{"compound": "trigonal Mo2V2SeTe7", "space_group": "P3m1, trigonal", "system": "v_Mo^{0} defect (site 1 of 2), 36-site supercell", "method": "r2SCAN+rVV10", "DOS near EF (about ±0.4 eV) [states/eV per atom]": 0.417, "DOS spin polarization near EF [%]": 27.94, "total spin moment ms of the cell [μ_B]": 8.774, "largest on-site spin moment [μ_B]": 1.196}